Calculated properties

PET-OMat-S (machine-learned potential) predicts that HfLiZn [P-6m2, #187] has an arithmetic mean of the Voigt and Reuss shear moduli of 38.78 GPa, an E_VRH of 97.59 GPa, an elastic modulus C11 of 126.2 GPa, an elastic modulus C12 of 28.49 GPa, an elastic modulus C13 of 36.69 GPa and an elastic modulus C33 of 153.1 GPa.
PET-OMat-S (machine-learned potential) predicts that LaFeF6 [Fm-3m, #225] (remark: without LO-TO splitting) has a maximum zone-center phonon frequency (no LO-TO splitting) of 586 1/cm.
DFT-r2SCAN gives ordered In0.8Ga0.2P0.6Sb0.4 [R3m, #160] (under 4 GPa) a lowest optical-branch frequency at the BZ center (negative for an imaginary mode) of 25.99 1/cm.
DFT-HSE06 predicts that V2CuC [R3m, #160] has an E_f of -0.3 eV atom⁻¹.